Calculated properties

At the RPA+ on r2SCAN's orbitals level, O-vacancy-assisted migration of O-site C in θ-aluminium oxide (charge state -2) (remark: At the highest saddle the closed shell isn't the lowest electronic state; this method missed its lab check) shows a migration energy along the [0 1 0] direction of 4.02 eV.

At the r2SCAN meta-GGA level, diffusion of interstitial vanadium in fluorite-type calcium difluoride (charge state +2, unpaired electrons: 3) (remark: r2SCAN's barrier changed by -0.35 eV from the smaller supercell to the larger, so it may not be converged in the cell's size) shows a three-dimensional migration energy of 2.42 eV.

At the r2SCAN meta-GGA level, N migration by the vacancy mechanism in MoS2 [P63/mmc] (bulk 2H, on S's site, paired with a vacancy of S, charge +1) (remark: In r2SCAN, at the highest saddle, a mostly empty level lies below the host's valence edge, so the defect may not quite hold this charge there) shows a (0 0 1) in-plane migration barrier of 3.34 eV and a highest transition state energy for dopant hopping of 3.34 eV.

At the r2SCAN on a learned potential's paths level, migration of the La vacancy in LaRhC₂ [P4₁, No. 76] (path: the easiest) shows an activation energy for migration of 1.83 eV.

According to HSE06 on a learned potential's paths, migration of the Y vacancy in pyrochlore yttrium dititanate [Fd-3m, No. 227] (ion charge: 3, path: the easiest) has an activation energy for migration of 2.14 eV.

At the RPA+ on r2SCAN's orbitals level, O-vacancy-assisted migration of O-site N in bixbyite yttrium(III) oxide (charge state +1) (remark: this method missed its lab check) shows a three-dimensional diffusion barrier of 1.59 eV.

At the HSE06 hybrid DFT level, Sn migration by the vacancy mechanism in AlN (wurtzite, on Al's site, paired with a vacancy of Al, charge -2) (remark: this method missed its lab check) shows an activation energy for migration in the (0 0 1) plane of 2.73 eV.

At the RPA+ on r2SCAN's orbitals level, diffusion of interstitial P in bixbyite indium sesquioxide (charge state +5) (remark: r2SCAN's barrier changed by -0.57 eV from the smaller supercell to the larger, so it may not be converged in the cell's size; this method missed its lab check) shows a three-dimensional diffusion barrier of 1.97 eV.

At the HSE06 hybrid DFT level, diffusion of interstitial S in anatase titania (charge state +2) shows a three-dimensional migration energy of 1.07 eV.

At the HSE06 on a learned potential's paths level, migration of the Al vacancy in rhombohedral aluminium carbide [R-3m, No. 166] (ion charge: 3, path: the easiest) shows an activation energy for migration of 0.76 eV.

At the r2SCAN on a learned potential's paths level, migration of the Se vacancy in Nb₃Se₄ [P6₃/m, No. 176] (path: the easiest) shows an activation energy for migration of 2.15 eV.

At the HSE06 hybrid DFT level, Nb migration by the vacancy mechanism in ZrO2 [P21/c] (monoclinic, on Zr's site, paired with a vacancy of Zr, charge -3) shows a migration energy along [0 0 1] of 3.18 eV and a highest transition state energy for dopant hopping of 3.18 eV.